monoclinic Ru4As6BiP (Cm) was studied in PBEsol, where its ΔEf equals -0.34 eV/atom.

Within PBEsol, NiCuIn4 (P4/mmm) is found to have a minimum optical phonon frequency ω_min at the Γ point (imaginary modes negative) of 74.10 cm-1.